Simulation summary

Crystal	System	Method	Remark	Intrinsic barrier from the adsorbed state [eV]	ETS relative to the separated reactants [eV]	Ea,rev (from an intermediate) [eV]
Si(111) with a full layer of H, one on each top Si atom	etch step (*Si)SiF3 + HF(g) + HF(g) → *SiH + HF(g) + SiF4(g) (HF breaking the last Si-Si back bond, with a second HF as the proton's relay; once the site has reacted with 2 HF), cell area 1.15 nm²	rev-vdW-DF2//r2SCAN+rVV10	r2SCAN+rVV10 missed its lab check on barriers	1.70	1.09	3.13